First-principles data

Compound	Symmetry	System	Theory	Remark	Result
additional iron atom in the amorphous HfO2 matrix	-	E_F at midgap	DD-PBE0 on r2SCAN geometries	not checked against measurements; a learned potential made the glass	equilibrium charge state 2 e
TiSi	Pnma, No. 62	vacancy-mediated migration of iridium, Ti-site substitution plus Ti vacancy, b < c < a cell convention, element-rich limits at the elemental phases or spontaneous vacancy onset, ignoring other compounds	PBEsol on r2SCAN geometries	the same calculation in r2SCAN missed its lab check; diffusion in real samples may be far faster	activation energy for diffusion including vacancy formation in the titanium-rich limit 6.22 eV; activation energy for diffusion including vacancy formation in the silicon-rich limit 4.51 eV